Computed values

| compound | case | functional | remark | result |
|---|---|---|---|---|
| o-HfO$_{2}$ (Pca2_1) anion-doped with Se on 1.56% of the anion sublattice | stress-free, Hf32O63Se cell, uniform polarization reversal with oxygen crossing the cation planes, through Pbcm | DFT (PBEsol) | the same calculation in r2SCAN+rVV10 missed its lab check; real films switch at far lower fields | intrinsic coercive field from the path's steepest slope (forward) 16.0 MV/cm; intrinsic coercive field from the path's steepest slope (backward) 16.0 MV/cm |
| hydrogen-doped α-Ga$_{2}$O$_{3}$ (R-3c), 2.08% O-site substitution, 1.3×10²¹ cm⁻³ | periodic array of neutral dopants, at the undoped r2SCAN lattice, no spin-orbit coupling | LAK on r2SCAN geometries | the same calculation in HSE06 missed its lab check | calculated change in the band gap (undoped host with as many electrons in jellium) -0.014 eV; optical effective mass (undoped host with as many electrons in jellium) 0.438 m_e; unscreened plasma energy (undoped host with as many electrons in jellium) 2.02 eV |